| formula | case | method | remark | result |
|---|---|---|---|---|
| orthorhombic Hf0.5Zr0.5O2(100) on amorphous SiO2 | O atom (bonded to 1 H at 0.96 Å, 1 Si at 1.67 Å and 1 Zr at 2.32 Å; bonded to the added H; 0.9 Å into the amorphous SiO2 from the interface) at interstitial H (charge +1; 1.4 Å into the amorphous SiO2 from the interface) in a stack | hybrid DFT (HSE06) | one small model of the interface; the alloy is an ordered stand-in | IAO atomic charge of oxygen in the electronic ground state -0.79 e |
| isolated neutral Al–Mo diatomic system | lowest-energy electronic solution found | scalar-relativistic r²SCAN | - | ε_HOMO(R = 1.1 Å) -3.51 eV; ε_HOMO(R = 1.2 Å) -3.73 eV; ε_HOMO(R = 1.3 Å) -3.94 eV; ε_HOMO(R = 1.4 Å) -4.26 eV; ε_HOMO(R = 1.5 Å) -4.20 eV; ε_HOMO(R = 1.6 Å) -4.04 eV |
| amorphous HfO2 with 6.7 OH per nm² | reaction [C4H10O3P]H* + Hf(NMe2)4 → [C4H10O3P]Hf(NMe2)3* + HNMe2 (Hf(NMe2)4 = tetrakis(dimethylamido)hafnium) at a full inhibitor layer of butylphosphonic acid (bound by BuPO3H2 + OH* → PC4H10O3* + H2O; 3.3 per nm²), 1.19 nm² cell, gas at 10 Pa | transition-state theory on HSE06-D3(BJ)//r²SCAN+rVV10 | not checked against measurements; from a constrained structure, not a true saddle; one patch of a glass that a learned potential made; the top may be a constrained point on the way into the layer; with estimated vibrations | Ea(from adsorbed state, 250 °C) in the Arrhenius rate law 0.41 eV; log10[k(250 °C)/s⁻¹] for the adsorbed precursor state reacting 3.5; log kb (base 10, backward reaction, s⁻¹) at 250 °C 5.5; log10 of the reaction probability at 250 °C -9.0 |
| a-Si3N4 slab terminated by NH2 (4.3 nm⁻²) and NH (4.3 nm⁻²) | MoOF4 adsorbed on a full inhibitor layer of acetic acid (bound by AcOH + NH2* → C2H3O2* + NH3; 4.3 per nm²), 1.16 nm² surface unit cell, gas-phase pressure of 10 Pa | transition-state theory on optB88-vdW//r²SCAN+rVV10 | not checked against measurements; one patch of a glass that a learned potential made; the slab has a lower form; with estimated vibrations | base-10 logarithm of the equilibrium fractional coverage of the intact adsorbate at 400 °C, without reactions -2.8 |
| elementary reaction *Al(Me-amd)(CH3)2 → *Al(Me-amd)(CH3) + *CH3 on IrAl(110) (Al/Ir termination) | Me-amd: N,N'-dimethylacetamidinate | optB88-vdW//rev-vdW-DF2 | this method puts whole depositions too far uphill | ΔEr (each adsorbed species calculated separately) -0.43 eV |
| (0001)-oriented 4H-SiC with a single OH attached to every outermost silicon atom | C atom (in C8H25HfN4; bonded to 3 H and N; one of 8 alike) of reacted Hf(NMe2)4 (turned into C8H25HfN4 (with H from the slab, on O)), coverage 1.02 × 10¹⁴ cm⁻² | r²SCAN ΔSCF on r²SCAN+rVV10 geometries | not checked against measurements; an idealized termination; other products may be lower | C 1s CLS vs. the C site with one N and 3 H as bonded neighbours in gas-phase TDMAHf -0.48 eV; initial-state C 1s CLS vs C bonded to 3 H and N in Hf(NMe2)4(g) 0.65 eV; final-state contribution to the C 1s binding energy shift relative to C bonded to 3 H and N in gas-phase Hf(NMe2)4 -1.13 eV |
| wurtzite ZnO | N_O-Cu_Zn pair, charge 0, spin 1, about C1 symmetry, nucleus: O with 3 Zn at 1.96 to 1.97 Å and 1 Cu at 2.02 Å, 2.02 Å from the atom with the most spin, mean of 2 alike | r²SCAN on HSE06 geometries | - | CQ(¹⁷O) -0.62 MHz; net spin within the atom's Voronoi cell 0.071 electrons |
| bare W(110) surface | reaction HfCp(NMe2)3 → C11H22HfN3* + H* (by C-H scission; HfCp(NMe2)3 = (cyclopentadienyl)tris(dimethylamido)hafnium) at a full inhibitor layer of butylphosphonic acid (bound by BuPO3H2 → PC4H10O3* + ½ H2; 5.4 per nm²), 1.48 nm² periodic slab model | r²SCAN+rVV10 | not checked against measurements; a surface atom is drawn up, over an unknown barrier; from a constrained structure, not a true saddle | apparent barrier (transition state vs. separated reactants) 9.50 eV; energy barrier with respect to the adsorbed state 10.19 eV; shift of the transition-state energy by the inhibitor, inhibited less uninhibited surface, each at its best site 12.71 eV |